Relaxed structures from a DFT study of the In vacancy at the In core of the 90° Shockley partial in InP (F-43m)

They can include metastable forms and reference structures, such as a clean host or a free molecule. Learned potentials proposed many of the starting structures, and made any amorphous part.

The defect in the dipole's cell (In287P288, charge -3), relaxed in r2SCAN:
575
Lattice="20.4103 -20.5032 0.021 22.9027 20.5032 -0.0398 0 0 16.707" pbc="T T T"
P 21.237 -17.524 0.037
In 23.633 -16.665 0.035
P 16.28 -14.102 0.035
P 23.515 -14.107 0.017
In 18.695 -13.242 0.029
P 11.422 -10.681 0.04
P 18.672 -10.678 0.015
In 13.845 -9.796 0.016
In 21.084 -9.82 0.006
In 30.66 -6.494 -0.004
In 8.975 -6.353 0.03
In 16.328 -6.347 0.001
P 8.9 -3.788 0.033
In 3.977 -2.983 0.031
P 39.683 -0.432 -0.001
In 1.15 0.425 0.033
P 36.868 2.929 0.022
P 7.972 2.982 -0.004
In 39.273 3.831 0.012
P 31.887 6.349 0.034
P 17.416 6.407 -0.017
P 24.593 6.414 -0.019
In 34.319 7.229 0.024
In 27.018 7.255 -0.01
P 19.83 9.829 -0.007
P 27.058 9.823 -0.005
In 15.043 10.655 0.014
In 22.225 10.691 -0.013
In 29.48 10.684 0.014
P 22.182 13.25 -0.008
P 29.46 13.253 0
In 17.358 14.106 0.011
In 24.586 14.103 -0.009
P 24.468 16.66 -0.014
In 19.597 17.525 0.002
P 37.636 -3.852 0.053
In 33.005 -3.06 0.137
P 3.581 -0.441 0.099
In 37.203 0.344 0.078
In 8.357 0.422 0.078
In 31.887 3.759 0.084
P 14.991 13.199 0.064
P 33.666 -0.7 0.52
P 15.475 -0.245 1.818
In 11.802 0.64 1.856
In 13.938 3.883 1.94
In 12.677 -6.302 2.046
P 12.769 -3.732 1.959
In 15.269 -2.765 2.036
P 29.976 -0.507 1.99
P 22.907 -0.423 2.026
In 17.941 0.424 1.993
In 25.362 0.434 1.956
P 18.44 2.971 2.033
P 25.697 2.984 2.035
P 11.479 3.126 2.041
In 20.831 3.837 2.046
In 28.163 3.798 2.04
In 9.082 7.289 2.027
P 17.631 -17.513 2.13
In 20.035 -16.657 2.125
P 19.92 -14.098 2.112
P 27.099 -14.058 2.074
In 15.026 -13.278 2.125
In 22.323 -13.244 2.104
P 15.038 -10.692 2.109
P 22.284 -10.687 2.091
P 29.46 -10.675 2.066
In 31.876 -9.885 2.071
In 10.217 -9.774 2.129
In 17.46 -9.814 2.103
In 24.682 -9.823 2.085
P 31.857 -7.353 2.065
P 24.706 -7.271 2.074
P 10.234 -7.186 2.119
P 17.51 -7.248 2.095
In 19.935 -6.39 2.085
In 27.107 -6.425 2.066
P 27.194 -3.873 2.052
P 5.243 -3.814 2.129
P 20.081 -3.835 2.078
In 22.503 -2.964 2.056
In 29.591 -3.042 2.05
In 36.487 -2.88 2.148
In 40.879 0.433 2.076
P 4.421 2.976 2.097
In 35.578 3.654 2.137
In 6.783 3.899 2.055
P 35.516 6.284 2.1
P 13.853 6.436 2.065
P 20.985 6.403 2.065
P 28.242 6.375 2.067
In 30.682 7.219 2.127
In 16.243 7.269 2.064
In 23.385 7.271 2.066
P 16.243 9.818 2.094
P 23.432 9.835 2.076
P 30.707 9.808 2.101
In 18.628 10.685 2.077
In 25.843 10.694 2.079
P 18.575 13.237 2.084
P 25.817 13.259 2.082
In 20.963 14.1 2.08
In 28.235 14.125 2.089
P 20.838 16.65 2.074
In 23.225 17.512 2.071
P 22.889 20.061 2.072
In 34.223 -6.438 2.185
In 7.668 -2.916 2.154
P 36.045 -0.398 2.191
In 4.847 0.432 2.153
P 33.053 2.837 2.204
P 34.152 -3.91 2.268
P 7.317 -0.367 2.267
In 32.39 0.315 2.416
P 12.385 -0.486 4.037
In 28.802 0.419 4.016
P 30.649 -4.062 4.116
P 16.404 -3.772 4.147
P 23.668 -3.843 4.147
In 26.073 -2.985 4.138
In 11.624 -2.949 4.105
In 18.866 -2.94 4.149
P 19.209 -0.396 4.107
P 26.408 -0.439 4.107
In 14.83 0.401 4.144
In 21.668 0.438 4.102
In 37.424 0.415 4.091
P 14.927 2.988 4.129
P 22.048 2.986 4.126
In 17.316 3.836 4.134
In 24.474 3.844 4.119
P 24.602 6.412 4.145
P 10.27 6.5 4.125
In 12.681 7.283 4.144
In 27.026 7.267 4.147
P 21.244 -17.519 4.213
In 23.643 -16.663 4.207
P 16.301 -14.085 4.207
P 23.52 -14.107 4.192
In 18.714 -13.233 4.198
In 25.913 -13.249 4.179
P 11.422 -10.689 4.209
P 18.684 -10.675 4.185
P 25.861 -10.697 4.171
In 28.259 -9.865 4.157
In 13.836 -9.773 4.188
In 21.095 -9.821 4.179
P 21.135 -7.265 4.167
P 28.251 -7.326 4.153
P 13.863 -7.189 4.166
In 30.666 -6.579 4.152
In 23.538 -6.396 4.16
In 9.028 -6.259 4.21
In 16.306 -6.334 4.17
P 37.706 -3.866 4.185
P 9.053 -3.653 4.224
In 3.951 -2.989 4.207
P 3.587 -0.441 4.195
P 39.848 -0.431 4.227
In 1.172 0.432 4.184
P 29.353 2.938 4.157
P 36.916 2.966 4.224
P 7.9 3.109 4.167
In 39.313 3.857 4.182
In 10.286 3.966 4.155
P 31.886 6.318 4.231
P 17.406 6.401 4.159
In 34.316 7.219 4.176
In 19.796 7.261 4.152
P 12.653 9.826 4.155
P 19.824 9.82 4.162
P 27.075 9.84 4.162
In 15.053 10.652 4.182
In 22.219 10.684 4.164
In 29.499 10.718 4.178
P 15.024 13.191 4.218
P 22.175 13.242 4.168
P 29.506 13.302 4.173
In 17.393 14.095 4.179
In 24.577 14.096 4.168
P 24.45 16.652 4.165
In 19.662 17.523 4.179
In 31.874 3.716 4.285
In 32.95 -3.099 4.373
In 8.387 0.592 4.43
P 32.28 -0.614 5.008
In 10.854 0.597 5.739
P 30.208 -0.628 5.888
P 24.712 -7.267 6.249
P 17.521 -7.245 6.246
In 19.943 -6.389 6.248
In 27.116 -6.435 6.242
P 27.202 -3.884 6.229
P 20.081 -3.834 6.224
In 29.606 -3.115 6.189
In 22.5 -2.964 6.229
P 36.252 -0.459 6.187
P 22.867 -0.42 6.194
In 25.281 0.462 6.194
P 11.452 3.049 6.203
P 18.479 2.981 6.236
P 25.667 3.005 6.22
In 20.88 3.844 6.224
In 13.846 3.876 6.224
In 28.117 3.851 6.207
P 13.842 6.43 6.232
P 20.993 6.409 6.24
P 28.226 6.414 6.246
In 9.078 7.293 6.226
In 16.238 7.262 6.248
In 23.397 7.267 6.234
P 17.641 -17.505 6.32
In 20.048 -16.65 6.309
P 19.923 -14.092 6.292
P 27.095 -14.061 6.284
In 15.078 -13.224 6.292
In 22.329 -13.242 6.283
P 15.057 -10.655 6.274
P 22.287 -10.684 6.27
P 29.459 -10.666 6.251
In 31.869 -9.863 6.265
In 10.218 -9.778 6.293
In 17.48 -9.804 6.27
In 24.686 -9.82 6.257
P 31.857 -7.324 6.266
P 10.232 -7.19 6.296
In 34.248 -6.488 6.327
In 12.676 -6.311 6.28
P 5.206 -3.849 6.29
P 12.744 -3.729 6.289
In 36.537 -3.009 6.27
In 7.616 -2.93 6.295
In 15.258 -2.909 6.281
In 4.646 0.425 6.333
In 18.113 0.431 6.273
In 40.984 0.456 6.293
P 4.397 2.984 6.286
In 35.677 3.841 6.299
In 6.77 3.891 6.28
P 35.562 6.408 6.279
In 30.668 7.246 6.286
P 16.242 9.813 6.269
P 23.43 9.829 6.25
P 30.701 9.826 6.271
In 18.634 10.67 6.253
In 25.842 10.678 6.251
P 18.592 13.22 6.258
P 25.803 13.24 6.256
In 20.978 14.094 6.265
In 28.217 14.1 6.256
P 20.862 16.647 6.269
In 23.247 17.519 6.268
P 22.988 20.077 6.285
P 34.205 -3.947 6.405
P 7.013 -0.437 6.351
P 15.655 -0.374 6.41
P 33.248 2.924 6.395
In 33.914 0.432 6.707
P 10.579 -0.446 8.083
In 29.087 0.435 8.094
P 26.587 -0.419 8.2
P 25.881 -10.646 8.349
In 28.285 -9.805 8.336
P 21.132 -7.254 8.342
P 28.307 -7.254 8.334
P 13.896 -7.236 8.345
In 16.336 -6.394 8.349
In 23.541 -6.388 8.334
In 30.714 -6.425 8.345
P 30.792 -3.862 8.318
P 16.477 -3.845 8.332
P 23.68 -3.827 8.316
In 18.918 -2.981 8.33
In 26.089 -2.951 8.299
In 11.284 -2.917 8.286
P 19.351 -0.449 8.312
In 21.745 0.448 8.299
In 37.381 0.392 8.268
P 7.946 2.98 8.346
P 22.062 2.998 8.321
P 29.384 2.977 8.27
P 15.007 3.12 8.338
In 10.306 3.902 8.299
In 17.386 3.904 8.334
In 24.479 3.866 8.313
P 10.263 6.449 8.304
P 24.594 6.424 8.332
P 17.442 6.452 8.338
In 12.667 7.26 8.32
In 19.831 7.292 8.335
In 27.016 7.262 8.339
P 12.654 9.801 8.321
P 19.838 9.845 8.348
P 27.052 9.826 8.347
In 22.237 10.693 8.345
In 17.397 14.049 8.348
P 21.247 -17.516 8.404
In 23.639 -16.652 8.396
P 16.289 -14.089 8.389
P 23.526 -14.092 8.375
In 18.708 -13.235 8.381
In 25.909 -13.196 8.359
P 11.417 -10.671 8.392
P 18.679 -10.673 8.364
In 13.844 -9.804 8.369
In 21.092 -9.815 8.356
In 8.955 -6.373 8.387
P 37.699 -3.91 8.364
P 8.86 -3.817 8.392
In 3.979 -2.985 8.397
P 39.792 -0.442 8.361
In 1.195 0.436 8.445
In 8.195 0.403 8.434
P 36.899 2.938 8.387
In 31.878 3.765 8.413
In 39.31 3.851 8.371
P 31.883 6.352 8.377
In 34.308 7.246 8.363
In 15.049 10.643 8.36
In 29.473 10.678 8.36
P 15.01 13.189 8.403
P 22.189 13.249 8.356
P 29.443 13.243 8.352
In 24.593 14.1 8.352
P 24.473 16.656 8.358
In 19.65 17.502 8.356
P 3.607 -0.441 8.483
In 14.548 0.609 8.536
In 33.203 -3.077 8.57
P 33.946 -0.609 9.19
In 12.083 0.602 9.848
P 35.973 -0.61 10.167
P 12.764 -3.719 10.302
P 29.977 -0.49 10.264
In 25.361 0.449 10.304
P 27.095 -14.063 10.432
P 22.287 -10.68 10.445
P 29.452 -10.672 10.42
In 31.868 -9.899 10.428
In 24.686 -9.814 10.439
P 31.847 -7.364 10.418
P 24.713 -7.259 10.424
In 19.937 -6.398 10.435
In 27.115 -6.413 10.415
In 12.68 -6.295 10.4
P 27.209 -3.856 10.389
P 20.087 -3.84 10.429
In 22.506 -2.96 10.402
In 29.611 -3.036 10.389
In 15.299 -2.921 10.411
P 15.906 -0.436 10.436
P 22.923 -0.419 10.382
In 18.276 0.426 10.437
P 11.442 3.047 10.379
P 18.504 2.988 10.424
P 25.696 2.996 10.39
In 28.157 3.815 10.391
In 6.778 3.893 10.414
In 13.812 3.943 10.423
In 20.892 3.858 10.422
P 35.506 6.311 10.442
P 21 6.42 10.428
P 28.24 6.388 10.419
P 13.848 6.48 10.424
In 9.075 7.293 10.383
In 16.254 7.268 10.434
In 23.401 7.279 10.429
P 16.248 9.815 10.445
P 23.436 9.84 10.438
P 30.706 9.821 10.449
In 18.635 10.68 10.442
In 25.848 10.693 10.44
P 25.818 13.256 10.445
In 20.97 14.094 10.445
In 28.235 14.12 10.45
In 23.23 17.512 10.443
P 17.645 -17.506 10.493
In 20.052 -16.648 10.491
P 19.922 -14.091 10.47
In 15.028 -13.273 10.476
In 22.327 -13.238 10.462
P 15.037 -10.691 10.465
In 10.218 -9.766 10.484
In 17.464 -9.825 10.456
P 17.515 -7.261 10.452
P 10.238 -7.18 10.472
In 34.23 -6.54 10.541
P 5.238 -3.822 10.493
In 36.515 -3.12 10.468
In 7.662 -2.923 10.525
In 40.877 0.445 10.475
P 4.415 2.975 10.46
In 35.545 3.705 10.453
In 30.675 7.237 10.467
P 18.581 13.233 10.455
P 20.842 16.649 10.452
P 22.885 20.063 10.463
In 4.837 0.432 10.55
P 33.019 2.882 10.56
P 34.167 -4.009 10.692
P 7.285 -0.38 10.669
In 32.298 0.404 10.862
P 12.383 -0.427 12.213
In 28.797 0.418 12.332
P 26.404 -0.434 12.449
In 25.911 -13.253 12.537
P 18.673 -10.687 12.544
P 25.853 -10.701 12.525
In 28.251 -9.872 12.515
In 13.836 -9.766 12.544
In 21.085 -9.827 12.533
P 21.128 -7.269 12.522
P 28.237 -7.333 12.505
P 13.866 -7.183 12.52
In 30.655 -6.601 12.511
In 23.531 -6.396 12.51
In 16.315 -6.35 12.537
P 30.621 -4.083 12.458
P 16.431 -3.798 12.542
P 23.659 -3.841 12.494
In 26.063 -2.981 12.473
In 11.667 -2.873 12.47
In 18.888 -2.949 12.511
P 39.577 -0.434 12.477
In 21.759 0.439 12.507
In 37.08 0.41 12.474
P 29.343 2.941 12.502
P 14.926 2.96 12.479
P 22.07 2.992 12.508
P 36.852 2.966 12.529
P 7.908 3.09 12.518
In 17.306 3.822 12.517
In 24.49 3.85 12.49
In 39.288 3.83 12.526
In 10.288 3.96 12.47
P 17.407 6.393 12.521
P 24.612 6.416 12.508
P 10.268 6.496 12.47
In 34.31 7.23 12.537
In 12.678 7.277 12.525
In 19.795 7.261 12.519
In 27.035 7.269 12.511
P 12.648 9.818 12.511
P 19.822 9.823 12.53
P 27.082 9.842 12.521
In 15.055 10.618 12.544
In 22.219 10.684 12.527
In 29.505 10.724 12.535
P 22.174 13.243 12.536
P 29.518 13.307 12.529
In 17.382 14.076 12.549
In 24.577 14.096 12.53
P 24.449 16.653 12.534
In 19.619 17.527 12.529
P 21.25 -17.521 12.578
In 23.649 -16.665 12.572
P 16.277 -14.109 12.56
P 23.517 -14.109 12.551
In 18.695 -13.248 12.555
P 11.422 -10.681 12.564
In 9.042 -6.245 12.567
P 37.672 -3.874 12.595
P 9.085 -3.641 12.573
In 3.952 -2.991 12.571
P 3.591 -0.442 12.597
P 19.338 -0.421 12.575
In 1.168 0.429 12.577
In 14.818 0.356 12.595
In 31.839 3.781 12.639
P 31.871 6.362 12.578
P 15.025 13.151 12.587
In 32.917 -3.14 12.759
In 8.439 0.578 12.791
P 32.191 -0.65 13.272
In 10.964 0.653 14.006
P 30.153 -0.664 14.208
In 29.551 -3.156 14.531
P 11.482 3.095 14.522
P 19.904 -14.107 14.646
P 27.098 -14.073 14.638
In 22.311 -13.254 14.637
P 15.053 -10.66 14.628
P 22.272 -10.695 14.624
P 29.451 -10.686 14.605
In 31.861 -9.887 14.624
In 17.475 -9.804 14.631
In 24.67 -9.832 14.609
P 31.834 -7.355 14.623
P 24.69 -7.28 14.6
P 10.248 -7.181 14.65
P 17.519 -7.245 14.619
In 27.093 -6.453 14.595
In 19.941 -6.39 14.609
In 12.687 -6.273 14.63
P 27.15 -3.902 14.57
P 5.225 -3.845 14.644
P 20.084 -3.838 14.597
P 12.789 -3.698 14.634
In 22.504 -2.968 14.591
In 7.642 -2.938 14.639
In 15.302 -2.754 14.639
P 36.056 -0.451 14.6
P 22.905 -0.429 14.606
In 17.983 0.399 14.626
In 40.795 0.425 14.592
In 25.319 0.452 14.58
P 4.416 2.977 14.644
P 18.449 2.959 14.611
P 25.678 2.998 14.588
In 20.838 3.83 14.59
In 28.127 3.836 14.578
In 6.789 3.881 14.63
P 13.852 6.384 14.584
P 20.989 6.398 14.599
P 28.234 6.403 14.606
P 35.555 6.394 14.627
In 9.083 7.274 14.578
In 16.229 7.256 14.613
In 23.392 7.261 14.595
P 16.24 9.807 14.635
P 23.433 9.825 14.608
P 30.706 9.835 14.63
In 18.624 10.68 14.619
In 25.845 10.677 14.609
P 18.573 13.235 14.639
P 25.812 13.24 14.611
In 20.958 14.109 14.619
In 28.228 14.101 14.61
P 20.825 16.666 14.621
In 23.215 17.526 14.616
P 22.852 20.076 14.602
P 17.607 -17.517 14.659
In 20.022 -16.668 14.657
In 15.068 -13.231 14.651
In 10.225 -9.771 14.655
In 34.225 -6.525 14.683
In 36.445 -2.987 14.67
P 7.1 -0.434 14.749
In 4.713 0.423 14.71
P 33.191 2.969 14.713
In 13.927 3.804 14.669
In 35.631 3.821 14.659
In 30.668 7.256 14.658
P 34.147 -4.003 14.769
P 15.537 -0.249 14.908
In 33.629 0.453 15.041
P 10.849 -0.369 16.463
In 29.149 0.4 16.493
In 11.344 -2.91 16.642
P 26.627 -0.437 16.576
P 29.399 2.954 16.633
In 10.325 3.902 16.618
In 25.898 -13.215 16.707
P 25.859 -10.671 16.7
In 28.263 -9.845 16.69
P 21.127 -7.261 16.702
P 28.259 -7.304 16.687
P 13.897 -7.227 16.694
In 23.535 -6.395 16.694
P 30.656 -3.962 16.663
P 16.455 -3.803 16.7
P 23.677 -3.837 16.679
In 18.895 -2.961 16.69
In 26.086 -2.961 16.666
P 19.268 -0.428 16.684
In 21.677 0.438 16.671
P 14.962 2.728 16.679
P 22.044 2.985 16.675
In 17.2 3.845 16.671
In 24.464 3.853 16.672
P 10.28 6.448 16.66
In 12.693 7.245 16.665
In 19.798 7.268 16.684
P 12.657 9.789 16.677
